Computed values

Q: What does DFT-r2SCAN give for Ca2CdSn in Fm-3m?
A: The reflectance at 589 nm is 58.34 %, the refractive index at 589 nm is 2.146, the extinction coefficient at 589 nm is 3.272, the refractive index at 193 nm is 0.669 and the extinction coefficient at 193 nm is 1.597.